DFT results

According to HSE06 ΔSCF on r2SCAN geometries, the Ga-Mg pair (GaAl–MgAl) in corundum (Al2O3) (charge -1, atom: Mg with 6 O at 1.94 to 2.09 Å, part of the defect) (remark: such values missed their lab check, which had only other elements; the frozen core may make Mg's shifts 10 to 20% too large) has a Mg 2p XPS chemical shift vs. Mg on the Al site (q = -1) of 0.02 eV.